DFT results

| Formula | Symmetry | System | Theory | Remark | Result | experimental value |
|---|---|---|---|---|---|---|
| the aqueous cleavage of the Si-Si bond of SiH2(SiH3)-SiH3 (a cluster model of silicon) by F⁻ | - | no further explicit waters, etchant at 1 mol/L, associative path | ωB97M-V/C-PCM//B3LYP-D4 | this method missed its lab check; rough, as its top isn't a saddle; with so few waters the barrier may be far off | overall free-energy barrier ΔG‡ (25 °C, largest climb from the reactants or any earlier minimum) 52.2 kJ/mol; log10 of the reaction rate per bond in 1/s from the Eyring equation at 25 °C with 1 M etchant 3.7 | - |
| hydroxylated (101) face of α-cristobalite SiO2 with 4.9 OH nm⁻² present as single silanols | - | band of the Hf-O stretch of OH bonded to Hf (mixed with the motion of the slab's own bonds; Hf-O stretch of O bonded to Hf and Si; 2 modes per cell) at the reacting site after the step O-Hf(C5H5)2Cl* + H2O → O-Hf(C5H5)2(OH)* + HCl (earlier: HfCp2Cl2 binds at O-H and loses Cl as HCl), 1.6 nm² cell | PBEsol | not checked against measurements; another conformer than in r2SCAN+rVV10; the product may have lower forms; less sure, as it couples to atoms that were held | infrared intensity per cell for polarization perpendicular to the surface 5.6 km/mol | - |
| GaN(0001) with 0.75 ML OH and 0.25 ML H2O together capping every top Ga atom | - | surface O atom (bonded to H and Ga, and to Zn of the adsorbate; donating an H bond to O; level with the adsorbate-free surface's top heavy atom; one of 3 alike) beside the adsorbed product of the step O-H* + ZnEt2 → O-ZnEt* + C2H6, coverage 0.95 per nm² | r2SCAN+rVV10 | the slab has an unscreened polarization field; the surface is metastable, as it has a lower form; the product may have lower forms | length of the O–H bond 0.98 Å; length of the O–Ga bond 1.86 Å; length of the O-Zn bond to the adsorbed species 2.10 Å; H-to-acceptor separation in the H bond donated to oxygen 1.92 Å | - |
| one He atom on free-standing monolayer 1H-MoS2 with a vacancy of one Mo and all its six S neighbours | - | - | RPBE-D3(0) on r2SCAN+rVV10 geometries | r2SCAN+rVV10 missed its lab check on the few such cases measured | adsorption energy E_ads in the physisorbed state (negative when bound) -0.033 eV | - |
| beta-Si3N4 | P6_3/m, hexagonal | Ge_Si-Ge_Si associate, net spin 0 μB at charge 0 and 1 μB at charge -1 | r2SCAN + one-dimensional multiphonon theory with HSE06 coupling | one charge is never the lowest (negative U); the pair isn't bound at some charges; from an extrapolated curve; such values missed their lab check badly, and real capture can be far faster | σ_n (direct multiphonon, 300 K, q = 0) 3.6e-18 cm² | - |
| wurtzite AlN | P63mc | Mn on Al's site, net spin 4 μB at charge 0 and 5 μB at charge -1 | HSE06 | - | acceptor level (-/0) above E_v 2.29 eV; acceptor level (-/0) below E_c 3.30 eV | AlN (P63mc): defect level above the valence band 2.6 eV (for Mn, deep acceptor, photoionization absorption bands) |
| Ti2AlC | P6_3/mmc, hexagonal | vacancy-mediated Na diffusion, on Al's site, paired with a vacancy of Al | optB86b-vdW on r2SCAN geometries | the same calculation in r2SCAN missed its lab check; a structure wasn't relaxed in its final electronic state; diffusion in real samples may be far faster | activation energy of diffusion with equilibrium vacancies, referenced to bulk Al 3.71 eV | - |
| gaseous MoCl(NCMe)2 | - | name: bis(acetonitrile)chloromolybdenum | ωB97M-V//ωB97X-D3(BJ) | - | energy change on relaxation and rearrangement of the cation after vertical ionization -1.27 eV; ΔE_relax (anion, neutral geometry → anion geometry) -0.39 eV | - |
| gas-phase ion-pair formation e⁻ + RhCp(NCMe) → RhCp⁻ + MeCN⁺ + e⁻ | - | NCMe: acetonitrile | r2SCAN-D4//ωB97X-D3(BJ) | not checked against measurements | thermochemical threshold at 0 K 12.81 eV | - |
| bare TiN (100) substrate | - | C atom (in C2H6N; bonded to 3 H and N; one of 2 alike) of the adsorbed product of the step SiH(NMe2)3 → SiH(NMe2)2* + NMe2*, coverage 0.86 per nm² | r2SCAN on r2SCAN+rVV10 geometries | the program warned about the relaxation's electronic state; the product may have lower forms; the hole is probably overscreened in this small cell | atoms-in-molecules (AIM) charge on C with the core vacancy present and its charge counted -0.75 e; Bader electrons gained by the adsorbate upon core-hole creation (overestimates the charge transfer) 0.53 | - |
| water-induced Zr–N bond breaking at an oxidized zirconium nitride surface under aqueous conditions (cluster model: ZrF3-NHZr(OH)3) | - | 3 further explicit waters, in pure water, hydrolysis | PBE0-D3(BJ)/SMD//B3LYP-D4 | this method missed its lab check; includes the metal's uptake of water; the metal may hold too few waters; forms with a further bridge, which can be much lower, were left out | ΔG‡ (Zr–N cleavage, 25 °C, vs. separated reactants) -94.2 kJ/mol | - |
| the transition state of the gas-phase insertion AlF3 + SiHCl → Al(SiHClF)F2 | - | singlet path | ωB97X-D3(BJ) | - | Al-F distance (breaking bond) 1.68 Å; Mayer bond order for the Al-F bond being cleaved 1.00; r_Al–Si (forming bond) 2.52 Å; Mayer bond index for the forming Al-Si bond 0.51; r_Si–F (forming bond) 2.90 Å; Mayer bond index for the forming Si-F bond 0.05 | - |
| gas-phase dissociative ionization e⁻ + ScH(iPr)2 → Sc(iPr)2⁺ (rearranged) + H + 2 e⁻ | - | - | r2SCAN-D4//ωB97X-D3(BJ) | not checked against measurements | thermochemical threshold at 0 K 7.89 eV | - |
| EtOH adsorbed on Si(111), with one OH on each top Si atom | - | coverage 0.87 per nm², intact | r2SCAN+rVV10 | not checked against measurements; an idealized termination | E_ads (negative for stable adsorption) -0.86 eV | - |
| normal Hf–O bond near the HfO2/Ge interface on the (001) face | - | 1.8 Å into the amorphous HfO2 from interface 1, the upper (001) face of Ge against HfO2, total charge 0, reaction: Hf-O + H2 → Hf-H + H-O | r2SCAN+rVV10 | one path at one site in one model; an end point may not be fully relaxed; not checked against measurements | E_FS − E_IS 1.02 eV | - |
| gas-phase formation of SnH2Cl2 and HCl from SnHCl3 and H2 by protonolysis | - | - | transition-state theory with Eckart tunneling on PW6B95-D3(BJ)//ωB97X-D3(BJ) | the same calculation in ωB97M-V missed its lab check on rates | log10 of the high-pressure-limit rate constant (cm³ molecule⁻¹ s⁻¹) at 100 °C -36.9; log10 of the high-pressure-limit rate constant (cm³ molecule⁻¹ s⁻¹) at 200 °C -31.5; log10 of the high-pressure-limit rate constant (cm³ molecule⁻¹ s⁻¹) at 300 °C -28.0; log10 of the high-pressure-limit rate constant (cm³ molecule⁻¹ s⁻¹) at 400 °C -25.5 | - |
| amorphous In-Ga oxide (In:Ga = 3:1) | - | In atom (bonded to 6 O; 3.93 Å from the defect) at interstitial H (charge -1; as H on metal; nearest metals Ga at 1.6 Å, In at 2.3 Å, In at 3.0 Å, Ga at 3.4 Å and In at 3.5 Å) | LAK on r2SCAN geometries | such values missed their lab check, which had only other elements; a learned potential made the glass; usually not the lowest form at this charge; includes a lasting rearrangement of the glass | ¹¹⁵In quadrupolar coupling constant C_Q 200 MHz | - |
| single Fe adatom at a type-A step edge (square microfacet) of Hf(0001) | - | - | PBEsol | functionals disagree on its spin | step attachment energy at the ascending step edge, relative to the terrace (negative if bound to the step) -1.107 eV | - |
| near-interface nitrogen vacancy in a-Al2O3/a-Si3N4 | - | 1.8 Å into the amorphous Si3N4 from interface 2, at a site bonded to 3 Si | r2SCAN | one site in one model; the same calculation in HSE06 missed its lab check | defect effective U parameter centered on charge state +2 -0.69 eV; defect effective U parameter centered on charge state +1 2.17 eV; defect effective U parameter centered on charge state 0 0.23 eV | - |
| In-Ga-Zn oxide (amorphous, 2:1:2 metal atomic ratio) | - | O atom (bonded to 2 In and 1 Zn; 2.96 Å from the defect) at an O vacancy (charge 0; the missing O was bonded to 2 In, 1 Ga and 1 Zn; nearest metals Zn at 1.5 Å, Ga at 1.6 Å, In at 2.7 Å, In at 2.7 Å and Zn at 3.2 Å) | HSE06 on r2SCAN geometries | such values missed their lab check; a learned potential made the glass | ¹⁷O quadrupolar coupling constant C_Q 6.19 MHz | - |
| a free-standing (101) film of 6 cation layers cut from tetragonal (P42/nmc) Hf0.5Zr0.5O2 | - | indexed on a 3.6 × 3.6 × 5.2 Å cell, Hf and Zr in alternate planes, with 2 H2O taken up on each face, doped with 1 La for Hf and 1 interstitial H per 45 Å² cell, dopants in the second cation layer at the face with the higher vacuum level before doping | LDA on r2SCAN+rVV10 geometries | not checked against measurements | solution energy relative to hexagonal La2O3, H2O and monoclinic HfO2 -0.461 eV per La | - |
| BN | F-43m, cubic | B recoil, bonded to 4 N, 184-atom cell at 0 K, kicked along [-1 -0.72 0.65], 11° from pointing at a bonded neighbour, on a line that passes 0.3 Å from the N atom 1.5 Å ahead, one trajectory after a recoil of 35.7 eV | RPBE on r2SCAN geometries | not checked against measurements | maximum potential energy along the trajectory relative to the perfect crystal 26.16 eV | - |
| gas-phase reaction between SiF4 and GeH3 yielding SiF3 and GeH3F by abstraction | - | - | PW6B95-D3(BJ)//ωB97X-D3(BJ) | - | ΔH_rxn at 298 K 144.8 kJ/mol | - |
| NH2 surface species on a Ni2Al3(10-11) slab with aluminum termination | - | - | RPBE//rev-vdW-DF2 | the same calculation in rev-vdW-DF2 missed its lab check | ΔE_form (ref. NH3(g) and H2(g)) -1.30 eV | - |